First-principles data

- gaseous Cu(acac)2, name: bis(acetylacetonato)copper: G0W0@ωB97X-D3(BJ)//ωB97X-D3(BJ) (remark: not checked against measurements) binding energy of occupied level 49 counted down from the HOMO, degenerate levels counted once 19.2 eV, binding energy of occupied level 50 counted down from the HOMO, degenerate levels counted once 22.5 eV, binding energy of occupied level 51 counted down from the HOMO, degenerate levels counted once 23.8 eV, binding energy of occupied level 52 counted down from the HOMO, degenerate levels counted once 24.5 eV, binding energy of occupied level 53 counted down from the HOMO, degenerate levels counted once 31.2 eV, binding energy of occupied level 54 counted down from the HOMO, degenerate levels counted once 31.6 eV